CdIrNiPb (F-43m) by SevenNet-0 (machine-learned potential) → formation energy from the elements 0.19 eV per atom
SnSi$_{7}$ (P-4m2), -1.2% biaxial strain in the (001) plane by PBE0 → theoretical smallest valence-to-conduction band gap at the same k-point 1.690 eV
Bi$_{2}$O$_{2}$Te (I4/mmm), +1.6% biaxial strain in the (001) plane, other dimensions held by TPSS → density of states within about 0.2 eV of the Fermi energy 0.062 states/eV per atom, energy relative to the unstrained structure 6.497 meV atom⁻¹, average in-plane stress (tensile positive) 3.183 GPa
BaCaBi$_{2}$O$_{4}$I$_{2}$ (Amm2), +1% biaxial strain in the (001) plane by DFT-r2SCAN → lowest zone-center optical phonon frequency (negative if imaginary) 43.67 cm⁻¹, average electronic part of the relative permittivity 4.543, long-wavelength index of refraction (isotropic average) 2.131
Ca$_{4}$NPTe (Cmcm), on the lattice of Ca4NAsTe by DFT-HSE06 → theoretical band gap E$_{g}$ 1.59 eV
Zn2SiO4 (Cmmm) by SevenNet-0 (machine-learned potential) → formation energy from the elements -1.83 eV per atom; vs experiment: Zn2SiO4 (R-3): formation enthalpy -1636.7 kJ/mol, or -2.4233 eV/atom (298 K)
ZrPd$_{6}$Sb (P4/mmm) by DFT-PBEsol → lowest zone-center optical phonon frequency (negative if imaginary) 75.53 cm⁻¹, phonon-limited in-plane resistivity ρ$_{ab}$ at room temperature 38.23 μΩ cm, c-axis electron-phonon resistivity at room temperature 60.87 μΩ cm, total EPC strength λ 0.349, conduction-electron mean free path at room temperature 4.997 nm
Ni$_{2}$Ge (P6$_{3}$/mmc), +2% biaxial strain in the (0001) plane by DFT-r2SCAN → lowest zone-center optical phonon frequency (negative if imaginary) 78.61 cm⁻¹